DD-RSH-CAM gives the point defect Ni(i) in hawleyite (CdS) a distance from the Ni atom to its nearest neighbour, S (charge +2) of 2.40 Å and a distance from the Ni atom to its nearest neighbour, S (charge +1) of 2.47 Å.